trigonal Zn2HgSeTe2 (space group P3m1)
functional: PBEsol
remark: doubtful
elastic stiffness constant C44: 17.61 GPa
νH: 0.345
polycrystalline longitudinal sound velocity: 3.322 km/s
aggregate shear-wave velocity VS: 1.616 km/s
Debye characteristic temperature from elastic data: 177.7 K

tetragonal NiCoZrSi2 (space group I-4m2)
functional: PET-OMat-S (machine-learned potential)
elastic stiffness constant C44: 94.49 GPa

TaPdGe (space group P4/nmm)
functional: PET-MAD-S 1.6 (machine-learned potential)
elastic stiffness constant C44: 1.11 GPa
νH: 0.439

Ni6MgAlC2 (space group P4/mmm)
functional: MACE-MPA-0 (machine-learned potential)
elastic stiffness constant C44: 35.70 GPa

rhombohedral OsIrLi2O6 (space group R-3)
functional: PET-OMat-S (machine-learned potential)
elastic stiffness constant C44: 108.9 GPa

hexagonal TiKAsCl2 (space group P-6m2)
functional: PET-OMat-S (machine-learned potential)
elastic stiffness constant C44: 16.52 GPa

trigonal Li13Ge5 (space group P-3m1)
functional: PET-OMAD-S (machine-learned potential)
elastic stiffness constant C44: 20.56 GPa
νH: 0.198
polycrystalline longitudinal sound velocity: 4.895 km/s
aggregate shear-wave velocity VS: 3.005 km/s
Debye characteristic temperature from elastic data: 403.7 K

tetragonal Pb2SrBaO6 (space group P4/mmm)
functional: SevenNet-0 (machine-learned potential)
elastic stiffness constant C44: 18.79 GPa
νH: 0.317
polycrystalline longitudinal sound velocity: 4.553 km/s
aggregate shear-wave velocity VS: 2.357 km/s
Debye characteristic temperature from elastic data: 310.7 K

rhombohedral Nb4Se3 (space group R-3m)
functional: GFN1-xTB (tight binding)
elastic stiffness constant C44: 17.37 GPa
νH: 0.324
polycrystalline longitudinal sound velocity: 3.139 km/s
aggregate shear-wave velocity VS: 1.603 km/s
Debye characteristic temperature from elastic data: 202.1 K

trigonal PtCoTe2 (space group P-3m1)
functional: PET-OMat-S (machine-learned potential)
elastic stiffness constant C44: 16.89 GPa
νH: 0.388
polycrystalline longitudinal sound velocity: 3.600 km/s
aggregate shear-wave velocity VS: 1.543 km/s
Debye characteristic temperature from elastic data: 191.5 K

hexagonal TiLi8O6 (space group P63cm)
functional: PET-OMat-S (machine-learned potential)
elastic stiffness constant C44: 57.60 GPa
νH: 0.228
polycrystalline longitudinal sound velocity: 7.756 km/s
aggregate shear-wave velocity VS: 4.601 km/s
Debye characteristic temperature from elastic data: 710.3 K

rhombohedral InBGaAl2As5 (space group R3m)
functional: PET-OMAD-S (machine-learned potential)
elastic stiffness constant C44: 31.53 GPa

Ni12HgAl3 (space group P4/mmm)
functional: PET-OMat-S (machine-learned potential)
elastic stiffness constant C44: 101.5 GPa
νH: 0.322
polycrystalline longitudinal sound velocity: 5.577 km/s
aggregate shear-wave velocity VS: 2.857 km/s
Debye characteristic temperature from elastic data: 419.3 K

trigonal Zn4S3Te (space group P3m1)
functional: Stillinger-Weber (force field)
elastic stiffness constant C44: 25.87 GPa
νH: 0.349
polycrystalline longitudinal sound velocity: 5.840 km/s
aggregate shear-wave velocity VS: 2.812 km/s
Debye characteristic temperature from elastic data: 334.8 K

hexagonal TiNbN2 (space group P-6m2)
functional: PET-OMat-S (machine-learned potential)
elastic stiffness constant C44: 154.6 GPa
νH: 0.228
polycrystalline longitudinal sound velocity: 8.905 km/s
aggregate shear-wave velocity VS: 5.285 km/s
Debye characteristic temperature from elastic data: 795.9 K

TiN (space group Fm-3m), on the lattice of ScN
functional: PBEsol
elastic stiffness constant C44: 138.2 GPa
νH: 0.156
polycrystalline longitudinal sound velocity: 7.830 km/s
aggregate shear-wave velocity VS: 4.998 km/s
Debye characteristic temperature from elastic data: 732.6 K
lab value: unstrained TiN (B1, Fm-3m): Debye temperature 636 K (calorimetric, computed per mole of metal atoms, not per mole of all atoms, low-temperature specific heat); unstrained TiN (Fm-3m): longitudinal speed of sound 9.4 km/s (Brillouin scattering), transverse speed of sound 5.72 km/s (Brillouin scattering); unstrained TiN (cubic, Fm-3m): C44 163 GPa, Poisson's ratio 0.19

rhombohedral Ti2MgNiO6 (space group R3)
functional: CHGNet 0.3.0 (machine-learned potential)
elastic stiffness constant C44: 52.82 GPa
νH: 0.323
polycrystalline longitudinal sound velocity: 7.106 km/s
aggregate shear-wave velocity VS: 3.637 km/s
Debye characteristic temperature from elastic data: 555.0 K

tetragonal K2Si2O5 (space group I41/a)
functional: MACE-MPA-0 (machine-learned potential)
elastic stiffness constant C44: 29.92 GPa
νH: 0.326
polycrystalline longitudinal sound velocity: 6.583 km/s
aggregate shear-wave velocity VS: 3.344 km/s
Debye characteristic temperature from elastic data: 435.3 K

tetragonal Ni3PtCo2Fe2 (space group P4mm)
functional: EAM (force field)
elastic stiffness constant C44: 101.7 GPa

tetragonal Co6MoTa (space group P4/mmm)
functional: SevenNet-0 (machine-learned potential)
elastic stiffness constant C44: 86.17 GPa

Cd6HgTe7 (space group R3m)
functional: PET-OMat-S (machine-learned potential)
elastic stiffness constant C44: 10.95 GPa
νH: 0.333
polycrystalline longitudinal sound velocity: 2.975 km/s
aggregate shear-wave velocity VS: 1.488 km/s
Debye characteristic temperature from elastic data: 149.9 K

trigonal Al2GaAs2Sb (space group P3m1)
functional: PET-OMat-S (machine-learned potential)
elastic stiffness constant C44: 29.20 GPa
νH: 0.254
Vickers hardness (empirical model): 4.954 GPa
polycrystalline longitudinal sound velocity: 4.844 km/s
aggregate shear-wave velocity VS: 2.783 km/s
Debye characteristic temperature from elastic data: 311.3 K

trigonal Al6Zr3Hf3C10 (space group P3m1)
functional: PET-OMAD-S (machine-learned potential)
elastic stiffness constant C44: 167.9 GPa
νH: 0.199
polycrystalline longitudinal sound velocity: 7.525 km/s
aggregate shear-wave velocity VS: 4.614 km/s
Debye characteristic temperature from elastic data: 664.5 K

rhombohedral ZrSiC2 (space group R3m)
functional: PET-OMAD-S (machine-learned potential)
elastic stiffness constant C44: 23.77 GPa
νH: 0.347
polycrystalline longitudinal sound velocity: 7.191 km/s
aggregate shear-wave velocity VS: 3.482 km/s
Debye characteristic temperature from elastic data: 492.8 K

cubic MgNi2Ge (space group Fm-3m)
functional: PBE
elastic stiffness constant C44: 47.72 GPa
νH: 0.383
polycrystalline longitudinal sound velocity: 4.880 km/s
aggregate shear-wave velocity VS: 2.128 km/s
Debye characteristic temperature from elastic data: 302.4 K

rhombohedral AlBiO3 (space group R3c), at 5 GPa
functional: CHGNet 0.3.0 (machine-learned potential)
elastic stiffness constant C44: 71.73 GPa
νH: 0.320
polycrystalline longitudinal sound velocity: 5.493 km/s
aggregate shear-wave velocity VS: 2.828 km/s
Debye characteristic temperature from elastic data: 424.7 K

trigonal B4PAsSb2 (space group P3m1)
functional: PET-MAD-S 1.6 (machine-learned potential)
elastic stiffness constant C44: 85.14 GPa
νH: 0.185
Vickers hardness (empirical model): 15.35 GPa
polycrystalline longitudinal sound velocity: 7.042 km/s
aggregate shear-wave velocity VS: 4.377 km/s
Debye characteristic temperature from elastic data: 577.8 K

V (space group Im-3m)
functional: LDA
elastic stiffness constant C44: 8.62 GPa
νH: 0.441
polycrystalline longitudinal sound velocity: 5.993 km/s
aggregate shear-wave velocity VS: 1.948 km/s
Debye characteristic temperature from elastic data: 284.1 K
lab value: C44 43 GPa (single crystal, 300 K), Poisson's ratio 0.36 (293 K), longitudinal speed of sound 6 km/s (polycrystal, 293 K), transverse speed of sound 2.69 km/s, Debye temperature 383 K (A2)

cubic Ru3Ta (space group Pm-3m)
functional: PBE
elastic stiffness constant C44: 171.0 GPa
νH: 0.298
polycrystalline longitudinal sound velocity: 5.767 km/s
aggregate shear-wave velocity VS: 3.092 km/s
Debye characteristic temperature from elastic data: 418.1 K

hexagonal AlInSe3 (space group P63/mmc)
functional: PET-OMat-S (machine-learned potential)
elastic stiffness constant C44: 30.17 GPa

rhombohedral Al2Hf5C3 (space group R-3m)
functional: SevenNet-l3i5 (machine-learned potential)
elastic stiffness constant C44: 73.29 GPa
νH: 0.279
polycrystalline longitudinal sound velocity: 4.847 km/s
aggregate shear-wave velocity VS: 2.686 km/s
Debye characteristic temperature from elastic data: 353.4 K

VO2 (space group P42/mnm), on the lattice of SnO2
functional: PBE
elastic stiffness constant C44: -26.09 GPa
maximum site-projected spin moment: 1.229 μ_B